Simulation summary

At the r²SCAN level, Ba4In2O5Cl4 (P4/mmm, #123) shows a density of 5.27 g/cm³, an energy above competing phases of 55 meV/atom and a cohesive energy of 4.71 eV/atom.